{"compound": "GaAlS3", "space_group": "Cm", "system": "(010) surface, 5.4 Å film", "method": "PBEsol", "CBM depth below vacuum [eV]": 4.2}
{"compound": "NiCoGeSi", "space_group": "Pmn2₁, No. 31", "method": "PBEsol", "mean atomic volume [Å3/atom]": 12}
{"compound": "AuNa₂KO₂", "space_group": "Pnnm, No. 58", "system": "neutral V(K) center, 24-atom supercell", "method": "RPBE", "remark": "doubtful", "M_tot per cell [Bohr magnetons]": 0.998}
{"compound": "ordered Cd₀.₅Zn₀.₅Te (112̄0)", "space_group": "R3m, No. 160", "system": "d_slab = 4.5 Å", "method": "MACE-MPA-0 (machine-learned potential)", "specific surface energy [J m-2]": 0.1}
{"compound": "BeGeAs2", "space_group": "R3m", "system": "(11-20) surface, 7.7 Å film", "method": "RPBE", "remark": "doubtful: it includes the strain energy of another functional's geometry", "specific surface energy [J m-2]": 0.6}
{"compound": "L10 FeNi", "space_group": "P4/mmm", "system": "(110) surface, 8.7 Å film", "method": "PBEsol", "WF [eV]": 4.7}
{"compound": "SnHfS₂Se₂", "space_group": "P3m1, No. 156", "system": "neutral V(S) center (next to 3 Hf), vs. pure elements, 24 atoms/cell", "method": "PET-OMat-S (machine-learned potential)", "remark": "doubtful: it includes the strain energy of another functional's geometry", "formation enthalpy [eV]": 3.7}
{"compound": "CaH₄CdO₄", "space_group": "P2/m, No. 10", "system": "2D form, 2L", "method": "SevenNet-0+D3(BJ) (machine-learned potential)", "energy of cleavage [J m-2]": 0.4}
{"compound": "Tl3AsSeS2", "space_group": "Cm", "method": "PBEsol", "calculated VBM–CBM gap [eV]": 0.7}
{"compound": "Hf₄C₃N", "space_group": "Pm3̄m, No. 221", "method": "optB86b-vdW", "formation energy per atom [eV per atom]": -1.4}
{"compound": "HgKSb", "space_group": "P6̄m2, No. 187", "system": "In(Hg) center, substituted fraction x = 1/8", "method": "PBE", "substitution energy E_sub [eV]": 0.5}
{"compound": "Ga₃ScO₆", "space_group": "R3, No. 146", "system": "neutral Sc(Ga) center (site 3 of 3), vs. pure elements, 40 atoms/cell", "method": "PBE", "formation enthalpy [eV]": -4.1}